Computed values

We ran WC+SOC on Sn₂Cu₃Ag₃ [Pmm2, No. 25] and found that its DOS within ~0.2 eV of EF is 0.276 states/eV per atom.
We ran PET-MAD-S 1.6 (machine-learned potential) on In4GaAlN6 [P3m1] and found that its incompressibility is 154 GPa.
We ran GGA-PBE on TaAlO₄ [I4̄m2, No. 119] ((001)-plane biaxial strain: -3%, cell clamped out of plane) and found that its mean nearest-neighbour (NN) spacing is 1.909 Å, its d_min(O–first shell) is 1.900 Å and its first-shell O bond distance (max.) is 2.016 Å.
When C [Fd-3m] is calculated with GGA-PBEsol, the theoretical direct gap Eg,dir is 5.569 eV. In the lab, C (Fd-3m) shows a smallest direct gap of 7.02 eV (diamond, single crystal, 295 K, reflectance).
When a nanosheet of Nb₂PdTe₆ is calculated with LDA, the DOS within ~0.2 eV of EF is 0.305 states/eV per atom.
We ran GGA-PBE on Ga2AsBi [P3m1] (+2% uniaxial strain along [1-100]) and found that its mean transverse strain ε_trans is -0.505 %.
We ran PET-MAD-S 1.6+D3(BJ) (machine-learned potential) on PbHfBa₂O₆ [P4/mmm, No. 123] and found that its min. optical phonon freq. at Γ (imag. as negative) is 81.35 cm⁻¹.
We ran WC on Sn₂CuAg₅ [Pm, No. 6] and found that its theoretical electronic band gap is 0.00 eV.
We ran GGA-PBEsol on Al₃P₂As [P3m1, No. 156] (+1% [0001] uniaxial strain) and found that its theoretical direct gap Eg,dir is 1.824 eV.
We ran RPBE on BaRbI₃ [Pnma, No. 62] and found that its electron effective mass m* is 1.06 m₀.
We ran GGA-PBE on ordered Sn₀.₅Si₀.₅O₂ [I4̄, No. 82] and found that its crystallographic density Dx is 3.156 g/cc, its mean nearest-neighbour (NN) spacing is 1.693 Å, its lattice constant a is 5.323 Å, its cell parameter along the c axis is 7.827 Å and its avg. NN distance at the Sn site (4 neighbors) is 1.955 Å.
When Ga4P3As [Cm] is calculated with GGA-PBE, the lattice constant a is 13.04 Å, the b is 3.936 Å, the cell parameter along the c axis is 6.812 Å, the crystallographic density Dx is 4.308 g/cc, the mean nearest-neighbour (NN) spacing is 2.392 Å and the β angle of the conventional unit cell is 100.1 degrees.